Computed values

Within PBE, trigonal Sc9Al9S2N16 in #143 (close pair) is found to have a minimum distance between the two sulfur atoms of 3.395 Å.